PET-OMat-S (machine-learned potential) run on UAg2Si2 (I4/mmm) finished: shear modulus (VRH average) = 49.68 GPa, Young's modulus (Voigt–Reuss–Hill average) = 128.4 GPa, elastic tensor component C11 = 149.2 GPa, elastic tensor component C12 = 68.48 GPa, elastic tensor component C13 = 82.22 GPa, elastic tensor component C33 = 165.2 GPa